First-principles data

1. monoclinic PtPdF8 (#5), +0.5% uniaxial strain along [100]: PET-MAD-S 1.6 (machine-learned potential) strain energy per atom 0.037 meV atom⁻¹, uniaxial stress σ (positive in tension) 0.188 GPa
2. wurtzite MgTe (P63mc), +3% biaxial strain in the (10-10) plane: RPBE strain energy per atom 9.646 meV atom⁻¹, average of the two in-plane principal stresses (tension taken as positive) 1.499 GPa
3. SnSe, sheet, +1.5% biaxial strain in its plane: PBEsol strain energy per atom 3.667 meV atom⁻¹, mean normal membrane stress (tension positive) 0.936 N/m
4. In2GeSiO7 (Cm), +3% biaxial strain in the (001) plane, other dimensions held: MACE-MPA-0 (machine-learned potential) strain energy per atom 19.79 meV atom⁻¹, average of the two in-plane principal stresses (tension taken as positive) 7.727 GPa
5. CuAu-ordered GaAlN2, -3% uniaxial strain along [001], other dimensions held: PET-OMat-S (machine-learned potential) strain energy per atom 8.533 meV atom⁻¹, uniaxial stress σ (positive in tension) -8.223 GPa
6. perovskite KNiF3, -2.4% uniaxial strain along [110]: PET-OMat-S (machine-learned potential) strain energy per atom 2.449 meV atom⁻¹, uniaxial stress σ (positive in tension) -2.462 GPa
7. Al2AsSb (R3m), +1% uniaxial strain along [11-20]: optB88-vdW strain energy per atom 0.736 meV atom⁻¹, uniaxial stress σ (positive in tension) 0.873 GPa
8. GaTe, free-standing 2D crystal, -0.75% biaxial strain in its plane: PET-OMat-S (machine-learned potential) strain energy per atom 0.924 meV atom⁻¹, mean normal membrane stress (tension positive) -0.540 N/m
9. orthorhombic Ti2WAl5 (#25), +1% biaxial strain in the (001) plane: EAM (force field) strain energy per atom 0.408 meV atom⁻¹, average of the two in-plane principal stresses (tension taken as positive) 0.362 GPa
10. trigonal InAl2N3 (#156), +3% uniaxial strain along [11-20]: PET-OMat-S (machine-learned potential) strain energy per atom 7.696 meV atom⁻¹, uniaxial stress σ (positive in tension) 6.455 GPa
11. monoclinic Ba2SrTi3O9 (#8), +0.75% biaxial strain in the (001) plane: SevenNet-l3i5 (machine-learned potential) strain energy per atom 0.467 meV atom⁻¹, average of the two in-plane principal stresses (tension taken as positive) 0.821 GPa
12. zincblende SiC, +0.75% biaxial strain in the (110) plane: EDIP (force field) strain energy per atom 1.787 meV atom⁻¹, average of the two in-plane principal stresses (tension taken as positive) 3.657 GPa
13. rhombohedral Li4TaBiNb2O12 (#146), -3% uniaxial strain along [0001]: rev-vdW-DF2 (remark: doubtful: it includes the strain energy of another functional's geometry) strain energy per atom 9.100 meV atom⁻¹
14. CaLaAlO4 (I4mm), +2% biaxial strain in the (110) plane: MACE-MPA-0 (machine-learned potential) strain energy per atom 9.444 meV atom⁻¹, average of the two in-plane principal stresses (tension taken as positive) 5.920 GPa
15. monoclinic GeSi3C3Sn (#6), -2.4% biaxial strain in the (010) plane: PET-OMat-S (machine-learned potential) strain energy per atom 14.91 meV atom⁻¹, average of the two in-plane principal stresses (tension taken as positive) -7.474 GPa
16. tetragonal BaSrTi2O6 (#123), +0.75% uniaxial strain along [001]: rigid-ion Morse (force field) strain energy per atom 0.308 meV atom⁻¹, uniaxial stress σ (positive in tension) 1.069 GPa
17. orthorhombic Sn2GeSiO8 (#65), -1.5% biaxial strain in the (010) plane, other dimensions held: PBEsol strain energy per atom 11.02 meV atom⁻¹, average of the two in-plane principal stresses (tension taken as positive) -11.19 GPa
18. zinc-blende GaP (F-43m), -1% uniaxial strain along [110]: GFN1-xTB (tight binding) strain energy per atom 0.720 meV atom⁻¹, uniaxial stress σ (positive in tension) -1.048 GPa
19. tetragonal In2PAs (#115), -2% uniaxial strain along [001]: LDA strain energy per atom 1.659 meV atom⁻¹, uniaxial stress σ (positive in tension) -1.004 GPa
20. orthorhombic BaSnO3 (#74), +1.6% uniaxial strain along [001]: PET-MAD-S 1.6+D3(BJ) (machine-learned potential) (remark: doubtful) strain energy per atom 2.744 meV atom⁻¹, uniaxial stress σ (positive in tension) 3.931 GPa
21. monoclinic In2GaAlN4 (#8), -0.75% uniaxial strain along [100]: GFN1-xTB (tight binding) strain energy per atom 0.270 meV atom⁻¹, uniaxial stress σ (positive in tension) -0.813 GPa
22. GeSb2SeTe3, free-standing 2D crystal, +2% uniaxial strain along a shortest lattice vector: SevenNet-0 (machine-learned potential) strain energy per atom 1.313 meV atom⁻¹, σ_2D (uniaxial, tensile positive) 0.943 N/m
23. monoclinic PdNi3Sn4 (#6), +2% biaxial strain in the (100) plane: LDA (remark: doubtful) strain energy per atom 4.160 meV atom⁻¹
24. Ti2CN (P4/mmm), +1% uniaxial strain along [100]: GFN1-xTB (tight binding) strain energy per atom 1.062 meV atom⁻¹, uniaxial stress σ (positive in tension) 3.113 GPa